RuGe4P4 (P1, no. 1) was studied in r²SCAN, where its VB1–VB2 splitting equals 0.26 eV. Within r²SCAN, CuTaO3 (R-3, no. 148) is found to have a VB1–VB2 splitting of 0.00 eV. CaCd3(CO3)4 (R32, no. 155) was studied in r²SCAN, where its VB1–VB2 splitting equals 0.14 eV. Na5YMo4O16 (I41/a, no. 88) was studied in r²SCAN, where its VB1–VB2 splitting equals 0.00 eV.